At the r2SCAN+rVV10+SOC level, the (11-20) facet of Sc4RhInGa2 (R-3m) (slab thickness = 9.5 Å) shows an electron work function of 3.6 eV.
At the PET-OMat-S (machine-learned potential) level, neutral antisite Ti on the vanadium sublattice (Ti(V)) in Ti2V3Fe (R-3m) (24-atom supercell, referenced to the pure elements) shows an E_f of 0.3 eV.
According to HSE12, the (110) facet of Ti2Fe (I4/mmm) (slab thickness = 12.5 Å) has a calculated energy band gap of 0.0 eV.
At the LDA level, the neutral Ti self-interstitial (Ti(i)) in Ti4C2AsP (P-6m2) (32-atom supercell, referenced to the pure elements) (remark: doubtful: it includes the strain energy of another functional's geometry) shows an E_f of 2.8 eV.